Simulation summary

compound	space group	system	method	lowest zone-centre optic mode frequency (negative when imaginary) [cm^-1]
VP	I41md	-	r2SCAN meta-GGA	230.2
RbPBr₆	C2/m, No. 12	biaxially strained by +3% in the (001) plane	DFT (PBEsol)	23.08